Formula, Case, Functional, Remark, Result
added K atom in a-TaC, "relaxed from the largest voids, site-averaged", RPBE on r²SCAN geometries, the same calculation in r2SCAN missed its lab check; a learned potential made the glass; the glass settled further at some sites; other atoms move most in some hops; single hops understate the barrier to diffusion, activation energy of the lowest-barrier elementary jump 2.17 eV
added Zn atom in a-W64B20N16, "relaxed from the largest voids, site-averaged", r2SCAN, this method missed its lab check; a learned potential made the glass; single hops understate the barrier to diffusion, "activation energy of the lowest-barrier elementary jump 2.07 eV; dissolution energy at the saddle point of the lowest-barrier hop, relative to bulk Zn 3.11 eV"
added P atom in a-Mo2C, "relaxed from the largest voids, site-averaged", PBEsol on r²SCAN geometries, the same calculation in r2SCAN missed its lab check; a learned potential made the glass; single hops understate the barrier to diffusion, "activation energy of the lowest-barrier elementary jump 1.41 eV; dissolution energy at the saddle point of the lowest-barrier hop, relative to bulk P 0.88 eV"
added Hf atom in a-Ta39Al14N47, "relaxed from the largest voids, site-averaged", PBEsol on r²SCAN geometries, the same calculation in r2SCAN missed its lab check; a learned potential made the glass; single hops understate the barrier to diffusion, "activation energy of the lowest-barrier elementary jump 2.17 eV; dissolution energy at the saddle point of the lowest-barrier hop, relative to bulk Hf 1.82 eV"
added Ti atom in a-Ru46W28N26, "relaxed from the largest voids, site-averaged", r2SCAN, this method missed its lab check; a learned potential made the glass; other atoms move most in some hops; some hops don't start from their lowest state; the glass settled further at some sites; single hops understate the barrier to diffusion, "activation energy of the lowest-barrier elementary jump 1.26 eV; dissolution energy at the saddle point of the lowest-barrier hop, relative to bulk Ti -0.50 eV"
added Ti atom in a-Hf41Si11N48, "relaxed from the largest voids, site-averaged", RPBE on r²SCAN geometries, the same calculation in r2SCAN missed its lab check; a learned potential made the glass; some hops end in hardly any well; single hops understate the barrier to diffusion, "activation energy of the lowest-barrier elementary jump 1.16 eV; dissolution energy at the saddle point of the lowest-barrier hop, relative to bulk Ti 1.19 eV"
an extra Zr atom in amorphous Ni50Ta50, "relaxed from the largest voids, mean over sites", PBEsol on r²SCAN geometries, the same calculation in r2SCAN missed its lab check; a learned potential made the glass; single hops understate the barrier to diffusion, activation energy of the lowest-barrier elementary jump 1.67 eV
added Mg atom in a-ZrB2, "relaxed from the largest voids, site-averaged", RPBE on r²SCAN geometries, the same calculation in r2SCAN missed its lab check; a learned potential made the glass; single hops understate the barrier to diffusion, "activation energy of the lowest-barrier elementary jump 2.49 eV; dissolution energy at the saddle point of the lowest-barrier hop, relative to bulk Mg 3.70 eV"
added Ga atom in a-TaB2, "relaxed from the largest voids, site-averaged", r2SCAN, this method missed its lab check; a learned potential made the glass; other atoms move most in some hops; single hops understate the barrier to diffusion, activation energy of the lowest-barrier elementary jump 2.43 eV
an extra Ti atom in amorphous W64B20N16, "relaxed from the largest voids, mean over sites", RPBE on r²SCAN geometries, the same calculation in r2SCAN missed its lab check; a learned potential made the glass; the glass settled further at some sites; some hops don't start from their lowest state; single hops understate the barrier to diffusion, "activation energy of the lowest-barrier elementary jump 2.06 eV; dissolution energy at the saddle point of the lowest-barrier hop, relative to bulk Ti 1.27 eV"
added Mg atom in a-Ta75Si25, "relaxed from the largest voids, site-averaged", RPBE on r²SCAN geometries, the same calculation in r2SCAN missed its lab check; a learned potential made the glass; other atoms move most in some hops; single hops understate the barrier to diffusion, "activation energy of the lowest-barrier elementary jump 0.98 eV; dissolution energy at the saddle point of the lowest-barrier hop, relative to bulk Mg 3.35 eV"
added Mg atom in a-W36Si14N50, "relaxed from the largest voids, site-averaged", PBEsol on r²SCAN geometries, the same calculation in r2SCAN missed its lab check; a learned potential made the glass; other atoms move most in some hops; some hops don't start from their lowest state; single hops understate the barrier to diffusion, "activation energy of the lowest-barrier elementary jump 1.30 eV; dissolution energy at the saddle point of the lowest-barrier hop, relative to bulk Mg -0.35 eV"